First-principles data

Q: What does DFT (LDA) give for SnSi₄C₂Ge₃ (Imm2) (remark: doubtful)?
A: The density of electronic states g(E) within roughly 0.2 eV on either side of the Fermi level is 0.132 states/eV per atom.

Task: estimate the N12 result for Ti₂NbSn(110) (Ama2) (10.7 Å thin film).
Answer: density of electronic states g(E) within roughly 0.2 eV on either side of the Fermi level 1.417 states/eV per atom

Q: What does DFT-r2SCAN give for AuGa(10-10) (P6₃/mmc) (10.0 Å thin film)?
A: The density of electronic states g(E) within roughly 0.2 eV on either side of the Fermi level is 0.417 states/eV per atom.

Q: What does DFT-r2SCAN give for Ti₅Ni₃(110) (P4/mmm) (6.3 Å thin film)?
A: The density of electronic states g(E) within roughly 0.2 eV on either side of the Fermi level is 1.355 states/eV per atom.

Task: estimate the rVV10 result for an atomically thin sheet of Zr₄S₅SeTe₂ (Pm) (1-layer slab).
Answer: density of electronic states g(E) within roughly 0.2 eV on either side of the Fermi level 0.175 states/eV per atom

Q: What does HISS+SOC give for MgLa2N2 (I4/mmm)?
A: The density of electronic states g(E) within roughly 0.2 eV on either side of the Fermi level is 0.263 states/eV per atom.

Q: What does DFT-r2SCAN give for ScZr₄N₄(001) (I4/m) (4.5 Å thin film)?
A: The density of electronic states g(E) within roughly 0.2 eV on either side of the Fermi level is 0.416 states/eV per atom.

Task: estimate the DFT-HSE06 result for Sc₃AsTe (P2₁/m).
Answer: density of electronic states g(E) within roughly 0.2 eV on either side of the Fermi level 0.539 states/eV per atom

Q: What does DFT (LDA) give for a (100) surface slab of SnTe₅ (~11 Å thick, outermost Te replaced by S)?
A: The density of electronic states g(E) within roughly 0.2 eV on either side of the Fermi level is 0.526 states/eV per atom.

Task: estimate the HISS result for Sc₃Zn₄Si₂(10-10) (P-62m) (11.1 Å thin film).
Answer: density of electronic states g(E) within roughly 0.2 eV on either side of the Fermi level 0.248 states/eV per atom

Task: estimate the HSEsol result for Ge₂SbTe₄ (C2/m).
Answer: density of electronic states g(E) within roughly 0.2 eV on either side of the Fermi level 0.365 states/eV per atom

Q: What does MS-PBEl give for Sr₂CaAu₂(101) (P4/mbm) (11.8 Å thin film)?
A: The density of electronic states g(E) within roughly 0.2 eV on either side of the Fermi level is 0.652 states/eV per atom.

Task: estimate the r2SCAN+rVV10 result for La₃RuIn (P6₃/mmc).
Answer: density of electronic states g(E) within roughly 0.2 eV on either side of the Fermi level 0.536 states/eV per atom

Q: What does DFT-HSE06 give for a (001) surface slab of ScHfAg (approximately 12 Å in thickness, {001}-oriented in the parent tetragonal frame, lithium in place of the outermost scandium)?
A: The density of electronic states g(E) within roughly 0.2 eV on either side of the Fermi level is 0.661 states/eV per atom.

Task: estimate the SOGGA result for YV₂Al₄(101) (I4/mmm) (12.3 Å thin film).
Answer: density of electronic states g(E) within roughly 0.2 eV on either side of the Fermi level 0.945 states/eV per atom

Q: What does DFT-PBEsol give for Ca₂AuGe₂(010) (C2/m) (6.6 Å thin film)?
A: The density of electronic states g(E) within roughly 0.2 eV on either side of the Fermi level is 0.620 states/eV per atom.

Q: What does HISS give for In₂AlSb₃(100) (Pmmn) (10.0 Å thin film)?
A: The density of electronic states g(E) within roughly 0.2 eV on either side of the Fermi level is 0.276 states/eV per atom.

Q: What does DFT-HSE06 give for Mg₂RuGa (P6₃/mmc)?
A: The density of electronic states g(E) within roughly 0.2 eV on either side of the Fermi level is 0.424 states/eV per atom.

Q: What does optB88-vdW give for CoTi₂Se₄ (C2/m)?
A: The density of electronic states g(E) within roughly 0.2 eV on either side of the Fermi level is 0.620 states/eV per atom, the spin polarisation near the Fermi level is -13.21 % and the largest local magnetic moment (spin contribution) is 0.340 μ_B.

Q: What does r2SCAN+SOC give for Hf₂C(001) (Fd-3m) (13.8 Å thin film)?
A: The density of electronic states g(E) within roughly 0.2 eV on either side of the Fermi level is 0.423 states/eV per atom.

Q: What does DFT-HSE06 give for NbIrIn(10-10) (P-62m) (20.0 Å thin film)?
A: The density of electronic states g(E) within roughly 0.2 eV on either side of the Fermi level is 0.374 states/eV per atom.

Q: What does DFT-PBEsol give for FeCu₂Al₄(0001) (R-3m) (6.6 Å thin film)?
A: The density of electronic states g(E) within roughly 0.2 eV on either side of the Fermi level is 0.447 states/eV per atom, the spin polarisation near the Fermi level is 16.00 % and the largest local magnetic moment (spin contribution) is 0.585 μ_B.

Task: estimate the MVS result for Sc₄PtNi₂Au (R-3m).
Answer: density of electronic states g(E) within roughly 0.2 eV on either side of the Fermi level 0.622 states/eV per atom

Task: estimate the DFT-HSE06 result for Ta₂Nb₄CN₅(100) (C2/m) (5.6 Å thin film).
Answer: density of electronic states g(E) within roughly 0.2 eV on either side of the Fermi level 0.311 states/eV per atom